First-principles data

Mg3BN3 in P4/mmm, interstitial H; r²SCAN; change of the cell's net moment with one H atom added 1 μB